r2SCAN+D3(BJ) predicts that Sc₂TiInO (P4/mmm) (remark: doubtful: it includes the strain energy of another functional's geometry) has an energy of formation of -1.53 eV per atom.
PET-MAD-S 1.6 (machine-learned potential) predicts that Al₄BAs₅ (R3m) has an energy of formation of -0.38 eV per atom.
rev-vdW-DF2 predicts that MgCd₂Sn (P4/mmm) (remark: doubtful: it includes the strain energy of another functional's geometry) has an energy of formation of -0.02 eV per atom.
SevenNet-l3i5+D3(BJ) (machine-learned potential) predicts that half-Heusler ScPdSb has an energy of formation of -1.07 eV per atom.
r2SCAN+SOC gives W3TaSi8 (P4/mmm) an energy of formation of -0.31 eV per atom.
DFT (r2SCAN) predicts that ordered Cd₀.₇₅Zn₀.₂₅S₀.₅Te₀.₅ (P3m1) has an energy of formation of -0.67 eV per atom.
r2SCAN+D3(BJ)-ATM+SOC predicts that Pt4Pd3Si (I4/mmm) has an energy of formation of -0.22 eV per atom.
BLYP predicts that BaAgZnAl₂ (Imm2) (remark: doubtful: it includes the strain energy of another functional's geometry) has an energy of formation of -0.30 eV per atom.
PET-MAD-S 1.6 (machine-learned potential) predicts that La₂Rh (R3̄m) has an energy of formation of -0.66 eV per atom.
r2SCAN+rVV10 predicts that MgYAl₄ (Immm) (remark: doubtful: it includes the strain energy of another functional's geometry) has an energy of formation of -0.29 eV per atom.
r2SCAN-L predicts that MgLa₂InN (P4/mmm) has an energy of formation of -0.84 eV per atom.
DFT-LDA gives ordered Zn₀.₈Hg₀.₂O (I4/m) an energy of formation of -1.45 eV per atom.
r2SCAN+SOC predicts that ordered Ta₀.₅Nb₀.₅N (Pmm2) has an energy of formation of -1.33 eV per atom.
hybrid DFT (HSE06) predicts that Fe₄Pd₆ZnAg (I4/mmm) (remark: doubtful: the cell isn't fully relaxed) has an energy of formation of -0.39 eV per atom.
DFT-LDA predicts that CsBrF₂ (P6₃/mmc) has an energy of formation of -2.02 eV per atom.
rev-vdW-DF2 predicts that Ca₂SiTe₄ (I4̄2m) (remark: doubtful: it includes the strain energy of another functional's geometry) has an energy of formation of -0.75 eV per atom.